First-principles data

formula & space group & case & method & remark & result \\
\hline
bare Cu2O(111) & - & C atom (bonded to O and 2 C, and to O of the surface) of intact adsorbed hexafluoroacetylacetone (enol), coverage 0.81 per nm² & r2SCAN+rVV10 & another termination may be more stable; the surface is metastable, as it has a lower form; includes a rearrangement of the slab; at best metastable, as a reacted form is lower & bond length C-O 1.37 Å; shortest bond length C-C 1.53 Å; longest bond length C-C 1.55 Å; bond length C-O (to the surface) 1.49 Å; height above the adsorbate-free surface's top heavy atom 1.2 Å \\
Al$_3$Cu$_2$ & #164 & Al randomly substituted for Cu, 15% of Cu sites, equivalent to 6.0 per 100 total lattice sites & PBEsol & a cell changed shape, which a film might not allow; it may no longer have this structure & root-mean-square displacement of the atoms from their lattice sites 0.25 Å; largest principal strain against the perfect crystal at equal volume (in any cell, uncertain by up to 2 points) 10.2 % \\
AlN(10$\bar{1}$0) passivated with one OH group on every outermost Al and one H atom on every outermost N & - & band of the O-H stretch of weakly hydrogen-bonded OH bonded to Al and Mo (one mode per cell) at the reacting site after the step O-H* + MoO2Cl2 → O-MoO2Cl* + HCl, simulation cell of 0.9 nm² & r2SCAN+rVV10 & the product may have lower forms & harmonic wavenumber 3695 cm-1; harmonic wavenumber with D in place of H 2689 cm-1 \\
zinc blende Al$_{0.75}$Sc$_{0.25}$N:P with P on 4.17% of anion sites & - & zero pressure, one Al$_{36}$Sc$_{12}$P$_2$N$_{46}$ SQS & r2SCAN+rVV10 & not checked against measurements & lattice constant a 4.533 Å \\
MoN & #62 & bound S–vacancy pair, with the vacancy on the N site, & r²SCAN & not checked against measurements; the small cell strains the interstitial, raising its energy & log10 of the vacancies per host atom needed to trap half of the S (100 °C) -58.3; log10 of the vacancies per host atom needed to trap half of the S (400 °C) -32.1; log10 of the vacancies per host atom needed to trap half of the S (800 °C) -20.0 \\
formation of Al(CH$_3$)$_2$* and Cl* from Al(CH$_3$)$_2$Cl* on the Al/Sc-terminated Al$_3$Sc(111) slab with Br preadsorbed at an areal density of 7.7 nm⁻² & - & A = 1.16 nm² & r2SCAN+rVV10//rev-vdW-DF2 & the same calculation in rev-vdW-DF2 missed its lab check on clean surfaces' barriers; the saddle has no imaginary mode on a rigid slab; the saddle is mainly another motion than the bond's breaking & activation barrier from the adsorbed reactant 1.00 eV \\
hexagonal La$_2$O$_3$ & #164 & Ca incorporated on the La sublattice, chemical potentials referenced to the elemental phases & r2SCAN with HSE06 band edges & not checked against measurements & formation energy with Fermi level in mid gap 2.00 eV; most stable charge with Fermi level in mid gap -1 e \\
interstitial metal atom, Ti, in a-SiN:H with hydrogen concentration of 20 at.% & - & charge state +1, averaged over cells & r²SCAN & the glass is a bond-switching model & Bader charge of Ti (at the start of migration) 1.80 e; net spin moment (at the start of migration) 1 μB; distance from Ti to its nearest atom (at the start of migration) 1.93 Å; strain energy of the glass (at the start of migration) 5.21 eV \\
Mo & #229 & Ta randomly substituted for Mo, concentration of 12.0 per 100 host sites & LDA on PBEsol geometries & - & density of states at the Fermi level 0.51 states/(eV atom) \\
3C-CSi & - & Mn incorporated on the Si sublattice, 3C polytype, charge 0, spin 3/2, about Cs symmetry, nucleus: Si with 4 C at 1.88 to 1.89 Å, 3.09 Å from the atom with the most spin, mean of 2 alike, the higher in isotropic coupling's size of 2 such & HSE06 & the isotropic part lacks core polarization & principal ²⁹Si hyperfine value (smallest in size) -10.9 MHz; principal ²⁹Si hyperfine value (middle in size) -11.3 MHz; principal ²⁹Si hyperfine value (largest in size) -13.5 MHz \\
monoclinic HfO$_2$ & #14 & complex of La incorporated on the Hf sublattice and Zr incorporated on the Hf sublattice, charge +1, spin 1, about C1 symmetry, nucleus: O with 1 Zr at 2.05 Å, 1 Hf at 2.22 Å, 1 O at 2.29 Å and 1 La at 2.34 Å, with the most spin & DD-PBE0 on HSE06 geometries & - & isotropic ¹⁷O hyperfine coupling a -30.1 MHz; axial ¹⁷O hyperfine coupling b (A∥ = a + 2b) -39.1 MHz; quadrupole coupling eQVzz/h of ¹⁷O -8.67 MHz; net spin on the atom (in its Voronoi cell) 0.498 electrons \\
w-AgI with a 180° domain wall on (11$\bar{2}$0) & - & armchair wall separating inversion domains & r²SCAN & not checked against measurements; the functionals may have ended in unlike forms of the wall & wall energy 26.4 mJ/m² \\
TeZn & - & Pd interstitial, chemical potentials referenced to the elemental phases & r2SCAN+rVV10 with HSE06 band edges & a lower state may be missing; not checked against measurements & formation energy with Fermi level in mid gap 0.84 eV; most stable charge with Fermi level in mid gap 0.00 e \\
single Sb adatom at an A step (with a square microfacet) of Rh(111) & - & - & transition-state theory on RPBE with PBEsol's prefactor & the same calculation in r2SCAN+rVV10 missed its lab check on barriers & rate per path of hopping along the step's foot (25 °C) 6700 s⁻¹; rate per path of hopping along the step's foot (100 °C) 370000 s⁻¹; rate per path of hopping along the step's foot (250 °C) 3.5e+07 s⁻¹; rate per path of hopping along the step's foot (400 °C) 4.4e+08 s⁻¹ \\
the reaction RuCp2* → Ru(cyclo[CCHCHCHCH])(Cp)* + H* on Al/Ru-terminated RuAl(110) & - & - & harmonic transition-state theory on rev-vdW-DF2 & this method missed its lab check on barriers & log10 of the forward rate constant in s⁻¹ (200 °C) 11.5; log10 of the forward rate constant in s⁻¹ (300 °C) 11.8; log10 of the forward rate constant in s⁻¹ (400 °C) 12.0; log10 of the reaction probability per collision from the gas (300 °C) 0.0 \\
Al$_7$BN$_8$ & #8 & Ir incorporated on the B sublattice, alloy with an ordered atomic arrangement & r2SCAN with HSE06 band edges & such peaks were too low in GaN & emission peak if radiative (electron capture at charge +1) 2.42 eV \\
glassy Ga$_2$O$_3$ & - & O atom (bonded to 2 Ga; 3.21 Å from the defect) at interstitial H (charge +1; as a hydroxyl; nearest metals Ga at 2.4 Å, Ga at 2.7 Å, Ga at 3.1 Å, Ga at 3.3 Å and Ga at 3.3 Å) & r²SCAN & not checked against measurements; a learned potential made the glass; without the cell's charged background, about 0.2 eV higher per unit of positive charge; with the core hole its sign may differ & initial-state O 1s binding-energy shift (relative to its element's mean in the defect-free film) -1.05 eV; initial-state O 1s binding-energy shift (relative to the same atom without the defect) 0.04 eV \\
amorphous InGaZnO4 with 6.9 OH per nm² & - & band of the O-H stretch of hydrogen-bonded OH bonded to Ga (one mode per cell) at the reacting site before the step O-HfCl3* + H2O → O-HfCl2(OH)* + HCl (earlier: HfCl4 binds at O-H and loses Cl as HCl), 1.2 nm² cell & r2SCAN+rVV10 & such values missed their lab check in r2SCAN+rVV10; one small patch, and a learned potential made the glass; other bonds also changed, which the equation doesn't show; rough for a hydrogen-bonded group & anharmonic wavenumber (Morse estimate) 3448 cm-1 \\
interstitial hydrogen in amorphous SnO$_2$ & - & - & r²SCAN & a learned potential made the glass; the activation energy is too high, to judge by measurements on In-Ga-Zn oxides & standard deviation over samples of the long-range migration barrier from the deepest site (charge +1) 0.16 eV \\
short-circuited Ru(0001)/Pca2_1-Hf$_{0.5}$Zr$_{0.5}$O$_2$(111)/Ru(0001) heterostructure & - & 6 cation planes thick, ordered alloy, hcp Ru strained to fit the film, abrupt single-domain model, polarization counted from cubic fluorite, with Mo in place of all the outermost cations and 1 O added for each outermost cation at its top interface & RPBE on r2SCAN+rVV10 geometries & not checked against measurements; rough, as the potential in the film isn't linear & difference between the polarities in the two interfaces' mean electron barrier (polarized up minus down) -0.13 eV \\
Si(111), with one OH on each top Si atom & - & ordered monolayer of the silanetriol C12H28O3Si (O-H* + R-Si(OH)3 → O-Si(OH)2R* + H2O, R = dodecyl), 3.13 molecules per nm², 2 per cell & optB88-vdW on rev-vdW-DF2 geometries & this kind of calculation missed its lab check; such changes were mostly too negative; the silanes aren't cross-linked & change in work function on coating (the step in the vacuum level, with no band bending) 0.41 eV \\
M-phase (P21/c) Hf$_{0.5}$Zr$_{0.5}$O$_2$ (111) film with 2 layers of metal ions and vacuum on both sides & - & ordering: alternating Hf/Zr planes, surface substitution: O → 2 F, substitutions per face per cell: 4, cell area: 49 Å² & r2SCAN+rVV10 & not checked against measurements; it may have no barrier to the lower form; only metastable & energy above the lowest structure found for this film 40 meV per cation \\
amorphous Zr2Al2O7 & - & reaction Al-O + H2 → Al-H + H-O of one molecule with one Al-O bond, at one 1.73 Å bond picked as typical, with the attacked Al bonded to 4 O, and the leaving O to 2 Al and 1 Zr at angles of 117° and 130° to the bond & transition-state theory on r2SCAN+rVV10 & not checked against measurements; a learned potential made the glass; other bonds change too; the search is unsure in glasses with a metal; rough, as the saddle's unstable mode wasn't resolved; the attacked bond doesn't fully break; no tunnelling or back reaction & log10 of the rate per bond in s⁻¹ (in equilibrium with the gas at 1 bar, 400 °C) -11.4; log10 of the rate per bond in s⁻¹ (in equilibrium with the gas at 1 bar, 900 °C) -3.9 \\
pristine Ru(0001) & - & band of the antisymmetric C-H stretch of CH3 bonded to N (2 modes per cell) at the reacting site after the step NMe2* → NMe* + CH3* (earlier: NMe2 is adsorbed alone), simulation cell of 1.0 nm² & PBEsol & the product may have lower forms & mean length of the stretching bonds 1.105 Å \\